formula, symmetry, case, method, work function [eV]
YGa2, P6/mmm, (11-20) surface, r2SCAN meta-GGA, 4.28
Sc6SbSe5 (131), "C2/m, no. 12", -, r2SCAN meta-GGA, 3.03